DFT results

With PET-OMAD-S (machine-learned potential), we obtain for triclinic Te4Se5 in P1, no. 1 (P1 ordering, 22% unlike pairs) a total energy minus that of the P1 configuration in which 89% of pairs are unlike of 29.31 meV per atom.